formula, space group, case, measured, theory, remark, computed lowest direct band-gap energy E_dir [eV]
SbSeCl, P3m1, "sheet, 3 layers", -, HSE06+D3(BJ), -, 0.540
Si, P21/m, "(100) surface, 14.2 Å film, hydrogen-capped", "bulk Si (phase not stated): smallest direct gap = 3.4 eV (4.2 K, at Γ point)", HISS, -, 1.825
monoclinic SnTeS4, C2/m, "atomically thin sheet, layer count 5", -, HSE06+D3, doubtful: the cell may not be fully relaxed, 1.475
orthorhombic PdK2S2 (010), Cmc21, 11.5 Å thick film, -, HISS+SOC, -, 2.166
trigonal Li2H6PtO6, P-3, -, -, HSE06+D3, -, 4.629
Li2CaI4, C2/m, "(110) surface, 8.6 Å film", -, DFT-HSE06, -, 4.935
rhombohedral ordered Mg0.25Hg0.75Te (11-20), R3m, 6.9 Å thick film, -, DFT-r2SCAN, -, 1.317
In4P2AsSb, P3m1, -, -, DFT-HSE06, "doubtful: the run may have ended in a false, metastable or unconverged electronic or spin state", 0.232
rhombohedral In5NP2Sb2 (11-20), R3m, 8.4 Å thick film, -, DFT-PBEsol, -, 0.517
rhombohedral ZnCaAsH (11-20), R-3m, 10.2 Å thick film, -, HISS, -, 2.179
tetragonal AlAgMg2S4 (100), I-42m, 14.2 Å thick film, -, HSE12s, -, 2.663
monoclinic Ga2HgSe2, C2/m, -, -, GW (G₀W₀@r2SCAN), -, 2.275
cubic CaSrGe (110), F-43m, 7.8 Å thick film, -, DFT-HSE06, -, 0.362
monoclinic CuLaCaTe3 (010), P21/m, 8.6 Å thick film, -, DFT-HSE06, -, 2.073
tetragonal Ag2Cs3Cl3Br2, I4/mmm, -, -, BEEF-vdW, -, 2.702
orthorhombic CeYbSe3 (100), Cmcm, 8.0 Å thick film, -, DFT-r2SCAN, doubtful: the gap is so narrow that the bands may be crossed or inverted; 4f levels left out, 0.122